Computed values

Q: What does GGA-PBEsol give for a two-dimensional (2D) nanosheet of Hf₂Sn₂Te₃SSe₄?
A: The DOS near EF (about ±0.4 eV) is 0.299 states/eV per atom.

Q: What does LDA give for a copper dopant on an iron site (Cu(Fe)) in LiFeP in #129 (1 of 8 replaced)?
A: The DOS near EF (about ±0.4 eV) is 0.399 states/eV per atom.

Task: estimate the GGA-PBE result for a (110) film of LiSi2N3 (about 9 Å thick (on the ordered crystal's own axes), with Cu for the outermost Li).
Answer: CBM depth below vacuum 2.71 eV

Task: estimate the GGA-PBEsol result for a two-dimensional (2D) nanosheet of chromium thiophosphate.
Answer: magnetic moment per atom 0.50 μB/atom

Q: What does SevenNet-0 (machine-learned potential) give for Ga3AlO6 in Cm?
A: The cell volume per atom is 10.6 Å^3/atom.

Q: What does LAK give for WAu in #221?
A: The cell volume per atom is 17.0 Å^3/atom.

Task: estimate the LAK result for a neutral F vacancy in a sheet of CdF2 (36-atom cell).
Answer: total magnetic moment per cell 1 μ_B and largest on-site spin moment 0.069 μ_B

In the lab, PbSO3 (Pnma) shows a density of 6.468 g/cm³.
Task: estimate the GGA-PBEsol result for PbSO3 in Pnma.
Answer: a 7.884 Å, b 5.470 Å, cell parameter along the c axis 6.769 Å, ρ 6.537 g/cm³, mean nearest-neighbour (NN) spacing 1.741 Å and shortest interatomic contact 1.533 Å

Q: What does GGA-PBEsol give for CdNi₂O₄ in #227?
A: The magnetic moment per atom is 0.28 μB/atom.

Q: What does GGA-PBEsol give for neutral interstitial oxygen (Oᵢ) in Na₃Ag₃O₂I₂ in #115 (supercell of 30 atoms)?
A: The maximum host-atom displacement is 0.495 Å.

Task: estimate the PET-OMAD-S (machine-learned potential) result for Nb substituting for Ta in TaWSi4 in Cmmm (1 in 6).
Answer: substitutional energy -0.27 eV

When undoped Ge0.8Si0.2 (alloy, Fd-3m) is measured, the band gap is 0.86 eV (single crystal).
Task: estimate the r²SCAN result for an arsenic dopant on a silicon site (As(Si)) in Ge₄Si in #12 (25% As doping).
Answer: computed largest gap near EF 0.259 eV and computed occupied-unoccupied gap 0.000 eV